Simulation summary

| formula | symmetry | system | theory | result |
|---|---|---|---|---|
| BiCs₃O | Cm, monoclinic | interstitial hydrogen | the study of a defect (r2SCAN+rVV10, against HSE06's band edges) | defect's formation energy in mid-gap, under the growth that favours it 0.87 eV |
| Hg3BeTe4 | P-43m | interstitial H | the study of a defect (r2SCAN+rVV10, against HSE06's band edges) | defect's formation energy in mid-gap, under the growth that favours it 1.55 eV |
| chalcopyrite CuBS₂ | - | beryllium substitutional on boron | the study of a defect (r2SCAN+rVV10, against HSE06's band edges) | defect's formation energy in mid-gap, under the growth that favours it -0.32 eV |
| Hf₃SiO₈ | P4̄3m, cubic | interstitial sodium | the study of a defect (r2SCAN, against HSE06's band edges, with one trapped carrier's self-interaction removed) | defect's formation energy in mid-gap, under the growth that favours it 2.42 eV; mid-gap cost of interstitial Na from its element 1.57 eV |
| BaK₂OTe | Imma, orthorhombic | iodine substitutional on tellurium | the study of a defect (r2SCAN, against HSE06's band edges) | defect's formation energy in mid-gap, under the growth that favours it -0.30 eV |
| PbSe (lead monoselenide) | Cmcm, orthorhombic | interstitial hydrogen | the study of a defect (r2SCAN+rVV10, against HSE06's band edges) | defect's formation energy in mid-gap, under the growth that favours it 1.43 eV |
| Be₃Se₂S | Imm2, orthorhombic | lithium substitutional on beryllium | the study of a defect (r2SCAN+rVV10, against HSE06's band edges, with one trapped carrier's self-interaction removed) | defect's formation energy in mid-gap, under the growth that favours it 0.07 eV |
| HfSr₂GeO₆ | I4/m, tetragonal | interstitial copper | the study of a defect (r2SCAN, against HSE06's band edges) | defect's formation energy in mid-gap, under the growth that favours it 4.66 eV; mid-gap cost of interstitial Cu from its element 4.66 eV |